Computed values

crystal; space group; functional; formation energy [eV per atom]; measured
BaN2; C2/c; r²SCAN+D3; -0.72; formation enthalpy = -172 kJ/mol, or -0.594 eV/atom
Mg2PtSb; F-43m, cubic; r2SCAN; -0.24; -